Simulation summary

* MnPb<sub>4</sub>Se<sub>2</sub>Te<sub>3</sub> in I4mm: GGA-PBEsol (remark: not the ground state) net magnetization 0.50 μB per atom
* SrZn2O3 in Immm: GGA-PBEsol atomic volume 12.2 Å³/atom
* InVHf<sub>2</sub> in P4/mmm, +1% equibiaxial strain in (001): GGA-PBEsol reflectivity R(λ = 589 nm) 48.95 %, real refractive index (589 nm) 4.043, real refractive index (193 nm) 1.187, imaginary refractive index (193 nm) 1.944
* Al<sub>4</sub>CoFeO<sub>8</sub> in F-43m: MACE-MPA-0 (machine-learned potential) (remark: not the ground state) v<sub>L</sub> (polycrystal) 8.356 km/s, transverse wave speed c<sub>T</sub> in a polycrystalline solid 4.329 km/s, Debye characteristic temperature from elastic data 671.4 K
* ZnCd<sub>2</sub>SSe<sub>2</sub> in Cmc2<sub>1</sub>: vdW-DF-cx theoretical band-gap energy 1.05 eV
* ThCr2Si2-type Pd<sub>2</sub>BaAs<sub>2</sub> in I4/mmm, pressurized to 3 GPa: r²SCAN atomic volume 20.5 Å³/atom
* Pd<sub>3</sub>Si<sub>4</sub> in C2/m, +2% (001) biaxial strain, out-of-plane dimension fixed: GGA-PBEsol (remark: doubtful) elastic strain energy 11.81 meV per atom
* ReSnS<sub>4</sub> in Pmma: WC (remark: doubtful: the cells may differ in a second way, such as a distortion that only some of them made, so their differences needn't come from the stated change) formation energy from the elements -0.30 eV/atom